r2SCAN+rVV10 with HSE06 band edges run on MgGeTe2 (No. 166), Al_Mg defect (remark: further charges may be stable) finished: transition level above valence band (+1/-1) = 0.39 eV, transition level below conduction band (+1/-1) = 0.24 eV